Simulation summary

the orthorhombic CaAg (001)/L12 CuAu3 (110) interface was studied in r²SCAN+rVV10, where its work of separation equals 2.67 J m-2, its closest atomic contact across the interface equals 2.73 angstrom and its work function difference (CaAg minus CuAu3) equals -1.92 eV.

tellurium occupying the germanium site at the interface of GeO2 grown on (001)-oriented germanium (impurity sheet density 1.55×10¹⁴ cm⁻²) was studied in r²SCAN (remark: a lone dopant may differ; an idealized interface; this method failed its lab check), where its segregation energy from bulk Ge equals -1.58 eV and its dopant-induced potential step at the GeO2/Ge interface (positive when GeO2 bands rise relative to Ge) equals -0.06 eV.